compound; space group; functional; remark; result
ZnGa2GeO6; P-3m1; DFT-LDA; -; "elastic constant C44 31.34 GPa; Poisson's ratio (Hill average) 0.293"
MgPtPdSi; F-43m; DFT (PBEsol); -; "elastic constant C44 42.42 GPa; Drude plasma energy (mean over directions) 7.087 eV; resistivity times mean free path, ρλ (mean over directions) 8.252 10⁻¹⁶ Ω m²; Poisson's ratio (Hill average) 0.425; longitudinal speed of sound in a polycrystal 4.397 km/s; transverse speed of sound in a polycrystal 1.592 km/s"
BeCuAgSnTe4; I-4; MACE-MPA-0 (machine-learned potential); -; "elastic constant C44 23.81 GPa; highest zone-centre vibration of the computed cell 446.5 cm⁻¹; energy of mixing from BeCu2SnTe4 and BeAg2SnTe4 in the I-4 structure -0.812 meV/atom; Poisson's ratio (Hill average) 0.326; longitudinal speed of sound in a polycrystal 3.432 km/s; transverse speed of sound in a polycrystal 1.745 km/s"
Li3ScAs2; P-3m1; PET-MAD-S 1.6 (machine-learned potential); -; "elastic constant C44 49.53 GPa; Poisson's ratio (Hill average) 0.183; longitudinal speed of sound in a polycrystal 5.684 km/s; transverse speed of sound in a polycrystal 3.540 km/s; elastic Debye temperature 461.6 K"
ordered GaP0.2Sb0.8; I-4; PET-OMat-S+D3(BJ) (machine-learned potential); -; "elastic constant C44 42.64 GPa; Poisson's ratio (Hill average) 0.254; Vickers hardness (empirical estimate) 4.904 GPa; longitudinal speed of sound in a polycrystal 4.285 km/s; transverse speed of sound in a polycrystal 2.459 km/s; elastic Debye temperature 271.8 K"
Sc2HfRh2; P-3m1; MACE-MPA-0 (machine-learned potential); -; "elastic constant C44 57.14 GPa; Poisson's ratio (Hill average) 0.344; longitudinal speed of sound in a polycrystal 4.606 km/s; transverse speed of sound in a polycrystal 2.247 km/s; elastic Debye temperature 277.0 K"
Ba2LaS3; P-3m1; PET-OMat-S (machine-learned potential); -; "elastic constant C44 39.65 GPa; Poisson's ratio (Hill average) 0.266; longitudinal speed of sound in a polycrystal 4.407 km/s; transverse speed of sound in a polycrystal 2.490 km/s; elastic Debye temperature 264.6 K"
Ti2Si3C5; R3m; PET-OMAD-S (machine-learned potential); -; "elastic constant C44 50.79 GPa; Poisson's ratio (Hill average) 0.302; longitudinal speed of sound in a polycrystal 9.232 km/s; transverse speed of sound in a polycrystal 4.915 km/s; elastic Debye temperature 727.4 K"
CsKS; P4/nmm; PET-OMAD-S+D3(BJ) (machine-learned potential); -; "elastic constant C44 7.83 GPa; Poisson's ratio (Hill average) 0.316; longitudinal speed of sound in a polycrystal 3.040 km/s; transverse speed of sound in a polycrystal 1.577 km/s; elastic Debye temperature 165.1 K"
HfRuCoSi; F-43m; HSE06 hybrid DFT; -; "elastic constant C44 94.40 GPa; largest spin moment on one atom 1.475 μB; Poisson's ratio (Hill average) 0.322; longitudinal speed of sound in a polycrystal 5.391 km/s; transverse speed of sound in a polycrystal 2.765 km/s; elastic Debye temperature 382.1 K"
Zr2FeZn3; R-3m; MACE-MPA-0 (machine-learned potential); -; "elastic constant C44 63.99 GPa; highest zone-centre vibration of the computed cell 265.1 cm⁻¹; Poisson's ratio (Hill average) 0.301; longitudinal speed of sound in a polycrystal 4.828 km/s; transverse speed of sound in a polycrystal 2.576 km/s; elastic Debye temperature 339.4 K"
ordered Cd0.5Hg0.5Se0.5Te0.5; P3m1; DFT (PBEsol); -; "elastic constant C44 11.37 GPa; Poisson's ratio (Hill average) 0.364; longitudinal speed of sound in a polycrystal 3.047 km/s; transverse speed of sound in a polycrystal 1.408 km/s; elastic Debye temperature 149.5 K"
KClF2; R-3m; SevenNet-l3i5 (machine-learned potential); -; "elastic constant C44 2.11 GPa; Poisson's ratio (Hill average) 0.374"
MgScCu; P-62m; MACE-MPA-0 (machine-learned potential); -; "elastic constant C44 43.39 GPa; Poisson's ratio (Hill average) 0.337; longitudinal speed of sound in a polycrystal 4.934 km/s; transverse speed of sound in a polycrystal 2.444 km/s; elastic Debye temperature 306.7 K"
CoAg3C6As6; P-31m; DFT-LDA; doubtful: it relaxed to a cell whose proportions differ from the given one's by over 8%; elastic constant C44 -10.84 GPa
Sr2TeH2; I4/mmm; PET-MAD-S 1.6 (machine-learned potential); -; "elastic constant C44 22.04 GPa; Poisson's ratio (Hill average) 0.213; longitudinal speed of sound in a polycrystal 4.012 km/s; transverse speed of sound in a polycrystal 2.423 km/s; elastic Debye temperature 282.6 K"
K5BrI4; I4/mmm; PET-MAD-S 1.6 (machine-learned potential); -; "elastic constant C44 4.46 GPa; Poisson's ratio (Hill average) 0.253; longitudinal speed of sound in a polycrystal 2.700 km/s; transverse speed of sound in a polycrystal 1.552 km/s; elastic Debye temperature 146.8 K"
TaCuGe2; P4/mmm; PET-OMAD-S (machine-learned potential); -; "elastic constant C44 63.07 GPa; Poisson's ratio (Hill average) 0.392"
SnHgS2; R-3m; DFT-LDA; doubtful: it relaxed to a cell whose proportions differ from the given one's by over 8%; "elastic constant C44 7.47 GPa; Poisson's ratio (Hill average) 0.316"
CoNiGe4; R-3m; MACE-MPA-0 (machine-learned potential); -; "elastic constant C44 43.80 GPa; Poisson's ratio (Hill average) 0.352; longitudinal speed of sound in a polycrystal 4.954 km/s; transverse speed of sound in a polycrystal 2.370 km/s; elastic Debye temperature 318.0 K"
ZnSnBr6; R-3; PET-MAD-S 1.6+D3(BJ) (machine-learned potential); -; "elastic constant C44 19.51 GPa; Poisson's ratio (Hill average) 0.268; longitudinal speed of sound in a polycrystal 3.376 km/s; transverse speed of sound in a polycrystal 1.899 km/s; elastic Debye temperature 209.4 K"
BaLu2Ag3; P4/mmm; PET-OMat-S (machine-learned potential); -; "elastic constant C44 18.59 GPa; Poisson's ratio (Hill average) 0.309; longitudinal speed of sound in a polycrystal 2.908 km/s; transverse speed of sound in a polycrystal 1.528 km/s; elastic Debye temperature 171.8 K"
ordered ScAl0.5In0.5; Fm-3m; HSE06 hybrid DFT; -; "elastic constant C44 75.48 GPa; Poisson's ratio (Hill average) 0.317"
In7N3Sb4; R3; PET-OMat-S (machine-learned potential); -; "elastic constant C44 20.67 GPa; Poisson's ratio (Hill average) 0.314; longitudinal speed of sound in a polycrystal 3.826 km/s; transverse speed of sound in a polycrystal 1.994 km/s; elastic Debye temperature 225.8 K"